Simulation summary

Formula, Case, Method, Remark, log10 of the first-order rate constant in s⁻¹ for reaction of the adsorbed reactant at 25 °C, log10 of the first-order rate constant in s⁻¹ for reaction of the adsorbed reactant at 250 °C, log10 of the first-order rate constant in s⁻¹ for reaction of the adsorbed reactant at 600 °C
amorphous SiO2 with 4.1 F per nm², "etch step (*O)2SiF2 + Cl(g) → (*O)SiClF2 + *O• (Cl• breaking the Si-O back bond, from the Si side; once the site has reacted with 1 HF), at a site where one Si atom starts bonded to F at 1.56, F at 1.57, O at 1.60, O at 1.60 Å, 1.45 nm² cell", transition-state theory on rev-vdW-DF2//r2SCAN+rVV10, "r2SCAN+rVV10 missed its lab check on barriers; one patch of a glass that a learned potential made; one site of one small amorphous model; semilocal DFT tends to lower or remove radicals' barriers; the surface is metastable, as it has a lower form", -8.3, 0.3, 4.9